DFT results

Task: estimate the r2SCAN+rVV10 (on a learned potential's structures, which DFT didn't relax again where its forces were small, with any size correction from that potential's own relaxations) result for AgF2K [I41/amd] (ion: K, by: vacancy, directions: 1).
Answer: activation energy for potassium vacancy hopping 0.40 eV